DFT results

## β-Ga2O3 (C2/m) with substitutional Hf_Ga at a concentration of 3.2×10²¹ cm⁻³ (8.33% of Ga sites), ordered neutral dopants, site CN = 6 (O neighbors), undoped-host lattice (r2SCAN), w/o SOC
HSE06 on r2SCAN geometries results
remark: this method missed its lab check
rise of the absorption edge (undoped host with as many electrons in rigid bands): 1.958 eV
optical effective mass (undoped host with as many electrons in rigid bands): 0.564 m_e
unscreened plasma energy (undoped host with as many electrons in rigid bands): 2.78 eV

## β-Ga2O3 (C2/m) with Ta on 4.17% of the Ga sites (1.6×10²¹ cm⁻³), periodic array of neutral dopants, site beside 6 O, at the undoped r2SCAN lattice, no spin-orbit coupling
HSE06 on r2SCAN geometries results
remark: this method missed its lab check
rise of the absorption edge (undoped host with as many electrons in rigid bands): 1.395 eV
optical effective mass (undoped host with as many electrons in rigid bands): 0.466 m_e
unscreened plasma energy (undoped host with as many electrons in rigid bands): 2.17 eV

## GaN (space group P63mc) with 2.08% O occupancy of the N sites (9.2×10²⁰ O atoms per cm³), neutral dopants on a regular lattice, r2SCAN cell of the dopant-free crystal, SOC off
HSE06 on r2SCAN geometries results
remark: this method missed its lab check
rise of the absorption edge (undoped host with as many electrons in rigid bands): 1.324 eV
optical effective mass (undoped host with as many electrons in rigid bands): 0.406 m_e
unscreened plasma energy (undoped host with as many electrons in rigid bands): 1.76 eV

## ZnO (P63mc) with Hf on 2.08% of the Zn sites (8.8×10²⁰ cm⁻³), periodic array of neutral dopants, at the undoped r2SCAN lattice, no spin-orbit coupling
LAK on r2SCAN geometries results
remark: the same calculation in HSE06 missed its lab check
rise of the absorption edge (undoped host with as many electrons in rigid bands): 1.615 eV
optical effective mass (undoped host with as many electrons in rigid bands): 0.520 m_e
unscreened plasma energy (undoped host with as many electrons in rigid bands): 2.16 eV

## Se-substituted InP (F-43m, P-site dopant fraction 6.25%, dopant concentration 1.2×10²¹ cm⁻³), without spin-orbit coupling, r2SCAN+rVV10 cell size and shape kept as before doping, periodically spaced neutral dopants
TASK on r2SCAN geometries results
remark: the same calculation in HSE06 missed its lab check; the sampled k-points may miss some valleys
rise of the absorption edge (undoped host with as many electrons in jellium): 0.937 eV
optical effective mass (undoped host with as many electrons in jellium): 0.308 m_e
unscreened plasma energy (undoped host with as many electrons in jellium): 2.34 eV

## β-Ga2O3 (C2/m) with Sn on 1.67% of the Ga sites (6.3×10²⁰ cm⁻³), periodic array of neutral dopants, site beside 6 O, at the undoped r2SCAN lattice, site symmetry m, no spin-orbit coupling
TASK on r2SCAN geometries results
remark: the same calculation in HSE06 missed its lab check
rise of the absorption edge (undoped host with as many electrons in rigid bands): 0.781 eV
optical effective mass (undoped host with as many electrons in rigid bands): 0.406 m_e
unscreened plasma energy (undoped host with as many electrons in rigid bands): 1.47 eV

## Zr-doped InGaZnO4 (R3m, 25% of In sites substituted, 3.1×10²¹ cm⁻³), host crystal with unmixed Ga and Zn layers at its undoped r2SCAN lattice constants, regularly spaced neutral dopants, without spin-orbit effects
HSE06 on r2SCAN geometries results
remark: this method missed its lab check
rise of the absorption edge (undoped host with as many electrons in rigid bands): 2.012 eV
optical effective mass (undoped host with as many electrons in rigid bands): 0.637 m_e
unscreened plasma energy (undoped host with as many electrons in rigid bands): 2.58 eV

## Ge-doped InP (F-43m, 6.1×10²⁰ cm⁻³, 3.12% of P sites substituted), without spin-orbit coupling, r2SCAN+rVV10 cell size and shape kept as before doping, periodically spaced neutral dopants
HSE06 on r2SCAN geometries results
remark: this method missed its lab check
rise of the absorption edge (undoped host with as many holes in rigid bands): 0.337 eV
optical effective mass (undoped host with as many holes in rigid bands): 0.496 m_e
unscreened plasma energy (undoped host with as many holes in rigid bands): 1.31 eV

## P63mc ZnO containing 1.2×10²¹ cm⁻³ of Sc_Zn substitutional defects (2.78% of Zn sites), neutral dopants on a regular lattice, r2SCAN cell of the dopant-free crystal, SOC off
DFT-r2SCAN results
remark: the same calculation in HSE06 missed its lab check
rise of the absorption edge (undoped host with as many electrons in rigid bands): 1.353 eV
optical effective mass (undoped host with as many electrons in rigid bands): 0.470 m_e
unscreened plasma energy (undoped host with as many electrons in rigid bands): 1.86 eV

## ZnO (space group P63mc) with 2.08% Mo occupancy of the Zn sites (8.8×10²⁰ Mo atoms per cm³), neutral dopants on a regular lattice, r2SCAN cell of the dopant-free crystal, SOC off
TASK on r2SCAN geometries results
remark: the same calculation in HSE06 missed its lab check
rise of the absorption edge (undoped host with as many electrons in rigid bands): 1.584 eV
optical effective mass (undoped host with as many electrons in rigid bands): 0.506 m_e
unscreened plasma energy (undoped host with as many electrons in rigid bands): 2.19 eV